Calculated properties

crystal, case, theory, remark, result
CHOH adsorbed on Si-terminated C49-TiSi2(021) (axes a < c < b), -, rev-vdW-DF2, -, minimum adsorbate–surface C–Si distance 1.85 Å; minimum adsorbate–surface C–Ti distance 2.30 Å; minimum adsorbate–surface O–Ti distance 2.19 Å; C–H bond length in the adsorbate 1.10 Å; C–O bond length in the adsorbate 1.46 Å; O–H bond length in the adsorbate 0.99 Å
H2SO4-assisted hydrolysis of the Si–O bond in the SiO2 cluster model SiF3-OSi(OH)3 in aqueous solution, "reactants plus 3 explicit H2O, preformed etchant complex conc. 1 M, associative mechanism, alt. to lowest path found", LC-ωPBE-D3(BJ)/SMD//B3LYP-D4, "this method missed its lab check; rough, as a constrained structure stands in for a saddle; the vibrations don't confirm a saddle", Gibbs energy of activation at 25 °C taken as the largest increase from the reactants or any preceding minimum 61.3 kJ/mol
Ti in place of one Al atom in the top plane of the Al/Ni-terminated NiAl(110) surface, -, BEEF-vdW on rescaled rev-vdW-DF2 geometries, the same calculation in rev-vdW-DF2 missed its lab check on pure metals, "E_sub (Ti replacing Al, solid Ti and Al as references) 0.54 eV; ΔE_seg (this site minus the equivalent site at 4.2 Å depth) 0.05 eV"
AbA CaC AcA CbC BcB polytype of 5-layer WSe2, "anion positions in capital letters, lowest atomic plane first", rev-vdW-DF2 with spin-orbit coupling, not checked against measurements, zone-center VBM energy with the top-side vacuum level set to zero -5.065 eV; VBM weight on layer 1 from the bottom 4 %; VBM weight on layer 2 from the bottom 16 %; VBM weight on layer 3 from the bottom 32 %; VBM weight on layer 4 from the bottom 38 %; VBM weight on layer 5 from the bottom 10 %
CH2CO* dissociation into CH2* and CO* on Mo(111), -, r2SCAN+rVV10//rev-vdW-DF2, the same calculation in rev-vdW-DF2 missed its lab check, activation barrier relative to the adsorbed reactant 0.51 eV; transition-state energy relative to the gas-phase reactant -2.40 eV
"HF adsorbed on clean Ge(100)-p(2×2) with tilted dimers, 3.1 molecules nm⁻²", "removal of one surface atom as GeF(g), 1.28 nm² slab cell", RPBE//r2SCAN+rVV10, not checked against measurements; an upper bound, "E_removal (easiest site found, any ligands from the surface) 3.63 eV"
3C-SiC (F-43m) with Ge on 3.7% of the C sites (1.8×10²¹ cm⁻³), "periodic array of neutral dopants, at the undoped r2SCAN lattice, no spin-orbit coupling", HSE06 on r2SCAN geometries, not checked against measurements, host-band free-carrier count per dopant 0.00; calculated band gap of the pristine host 2.224 eV; calculated occupied–unoccupied gap of the doped cell on the sampled k-grid 1.353 eV
N_O in amorphous In-Ga-Zn-O (In:Ga:Zn = 3:1:1), "on the site of a host O formerly bound to In (2.10 Å), In (2.18 Å), In (2.23 Å) and In (2.40 Å)", DD-PBE0, "a learned potential made the glass; not checked against measurements, and a related check on crystals missed; one site in one model", trap depth Ec − Et (−/+) 1.45 eV; trap level Et − Ev (−/+) 1.63 eV
amorphous WO3 with 4.1 OH per nm² (a model of tungsten's native oxide), "reaction C3H9Si* + H2 → C3H10Si + H* at a full inhibitor layer of (dimethylamino)trimethylsilane (bound by SiMe3(NMe2) + H* → SiC3H9* + C2H7N; 2.7 per nm²), 1.46 nm² cell", rev-vdW-DF2//r2SCAN+rVV10, r2SCAN+rVV10 missed its lab check on layers' densities and losses; a higher saddle may lie on the way; one patch of a glass that a learned potential made, activation barrier from the adsorbed state 2.23 eV; ΔE‡ relative to the separated reactants 2.15 eV
amorphous InGaZnO4 cooled from the melt at 3 K/ps, "O atom (bonded to 2 Ga and 2 Zn at 1.86 to 2.10 Å), melt-quench model no. 5, without defects", LAK on r2SCAN geometries, such values missed their lab check; a learned potential made the glass, nuclear quadrupole coupling constant C_Q of ¹⁷O 3.30 MHz
an isolated pair of neutral Se and Ir atoms, "lowest electronic state found, positive if the Ir end is positive", scalar-relativistic r2SCAN, -, dipole moment with the atoms 0.8 Å apart -2.01 D; dipole moment with the atoms 0.9 Å apart -1.10 D; dipole moment with the atoms 1 Å apart -1.95 D; dipole moment with the atoms 1.1 Å apart -1.29 D; dipole moment with the atoms 1.2 Å apart -1.15 D; dipole moment with the atoms 1.3 Å apart -0.64 D
"(Zn, Ta)-codoped w-GaN with Zn on 16.7% and Ta on 8.33% of cation sites", "cell and ions relaxed to zero stress, single Ga36Zn8Ta4N48 SQS cell", DFT (PBEsol), the same calculation in HSE06 missed its lab check, calculated band gap (counting any defect levels) 1.3 eV